Calculated properties

Compound, Space group, Case, Method, Remark, Result
Si3H8 adsorbed on Co/Si-terminated CoSi(100) precovered with 0.6 iPr-dad per nm², -, "1.56 nm² cell, iPr-dad: 1,4-diisopropyl-1,4-diazabutadiene", rev-vdW-DF2, an adsorbate has partly split; an adsorbed state may be short-lived; it may split as it lands, sum of net atomic Bader charges over the adsorbate -0.12 e; ΔΦ_ads 0.21 eV; upper end of the adsorbate's harmonic vibrational spectrum 2114 cm⁻¹
titanium disilicide (TiSi₂), Fddd, "Arᵢ migration, equilibrium configuration Ar replacing Si and displacing it, lattice parameters a < b < c, highest saddle point for 2D diffusion in the (010) plane, Ar adjacent to 4 Ti and 6 Si, host Si moved off lattice positions", r2SCAN meta-GGA, -, Bader charge on Ar -0.30 e; Bader atomic volume of argon 14.9 Å³
Ru(CH₃)Cl₃* → RuCl₃* + CH₃* on Al/Ru-terminated RuAl(110), -, -, r²SCAN+rVV10//rev-vdW-DF2, the same calculation in rev-vdW-DF2 missed its lab check; the slab's lower magnetic state isn't used, energy barrier for the surface reaction from the adsorbed initial state 0.73 eV
"indium gallium oxide (amorphous, 2 In per 1 Ga)", -, "O atom (bonded to 4 In; 2.82 Å from the defect) at an O vacancy holding one H (charge -1; as H on metal; the missing O was bonded to 2 In and 2 Ga; nearest metals In at 1.9 Å, Ga at 1.9 Å, Ga at 2.1 Å, In at 2.6 Å and Ga at 3.5 Å)", r2SCAN meta-GGA, "not checked against measurements; a learned potential made the glass; metals trap two of the electrons, and in HSE06 such forms are almost never as stable as charge +1; without the cell's charged background, about 0.2 eV higher per unit of positive charge; with the core hole its sign may differ", initial-state contribution to the O 1s binding energy shift from the average over O atoms in the defect-free film 0.00 eV; initial-state O 1s core-level binding energy shift relative to the same atom in the defect-free structure -0.34 eV
Ta, Im-3m, "free-standing 1.97 nm diameter [111] nanowire, 48 atoms per repeat", PBEsol on rescaled r²SCAN geometries, -, largest local magnetic moment on any atom 0.00 μ_B
single Ag adatom at an A step (with a square microfacet) of Zr(0001), -, -, transition-state theory on RPBE with PBEsol's prefactor, the same calculation in r2SCAN+rVV10 missed its lab check on barriers; the program warned about an electronic state; the slab's magnetism may be an artefact, hopping rate per path for step descent at 25 °C 750000 s⁻¹; hopping rate per path for step descent at 100 °C 1.4e+07 s⁻¹; hopping rate per path for step descent at 250 °C 3.7e+08 s⁻¹; hopping rate per path for step descent at 400 °C 2.3e+09 s⁻¹
the reaction SiI2OH* → SiI2* + OH* on Si-terminated hexagonal MoSi2(10-11), -, -, harmonic transition-state theory on optB88-vdW//rev-vdW-DF2, the same calculation in rev-vdW-DF2 missed its lab check on barriers, log10 of the rate constant of the forward reaction in s⁻¹ at 200 °C 11.9; log10 of the rate constant of the forward reaction in s⁻¹ at 300 °C 12.1; log10 of the rate constant of the forward reaction in s⁻¹ at 400 °C 12.2
Co monomer on Mo(110) with a quarter of the first-layer atoms replaced by Pb, -, -, RPBE, "not checked against measurements; a lower route may have been missed; the adatom is metastable, as it's lower once it enters or rearranges the surface; the added element's arrangement is assumed", "Ed (hopping, easiest direction) 1.068 eV"
thermal ALD of Ru on Ru(10-11) using Ru(DMPD)(EtCp) followed by NH₃, -, "doses: 10 Pa for 2 s then 100 Pa for 10 s, with 5 s purges, dmpd: 2,4-dimethylpentadienyl", a mean-field microkinetic model on optB88-vdW//rev-vdW-DF2 (worse than guessing on published processes), "this model missed its lab check; the model has no sink for the precursor's carbon, so any that stays limits growth; no growth of Ru, with solid C favoured; that may be false, as this functional puts deposition too far uphill", net Ru deposition per ALD cycle at 100 °C 0.00 atoms/nm²; net Ru deposition per ALD cycle at 200 °C 0.00 atoms/nm²; net Ru deposition per ALD cycle at 300 °C 0.017 atoms/nm²
zinc blende gallium arsenide, -, "Ga-site Ag, total magnetic moment 2 μB for q = 0 and 1 μB for q = -1", HSE06 hybrid DFT, such values missed their lab check, emission bandwidth at 0 K for electron capture by a center of charge 0 0.10 eV; luminescence band width at 0 K for capture of a hole by the defect with charge -1 0.09 eV
wurtzite gallium nitride, P6₃mc, "Ga-site Li next to Ga-site Mg, total magnetic moment 1 μB for q = 0 and 2 μB for q = -1, metastable configuration at q = -1", HSE06 hybrid DFT, "such barriers missed their lab check, and real ones can be far lower", "ΔEb for electron capture, q = 0 (classical, from potential energy curves along the configuration coordinate) 0.08 eV"
amorphous InGaZnO_x (In/Ga/Zn molar ratio 2/1/2), -, "Ga atom (bonded to 4 O at 1.84 to 1.93 Å), sample 5, generated by quenching, no defect introduced", r2SCAN meta-GGA, such values missed their lab check; a learned potential made the glass, quadrupole interaction constant C_Q of the ⁷¹Ga nucleus 17.4 MHz; EFG asymmetry parameter η 0.34